| Formula | Space group | Theory | Resistivity at 300 K [μΩ cm] |
|---|---|---|---|
| Ca3ZnAl3Cd2 | P-62m | DFT-PBEsol | 19 |